First-principles data

A Ga atom (bonded to 4 O at 1.81 to 1.90 Å) (the lower in coupling of 2 such) in low-density a-InGaZnO4 model with ρ = 4.75 g·cm⁻³ (non-defective cell, melt-quench realization 1) was studied in r²SCAN (remark: such values missed their lab check; a learned potential made the glass), where its ⁷¹Ga QCC (C_Q) equals -18.6 MHz and its η (EFG) equals 0.85.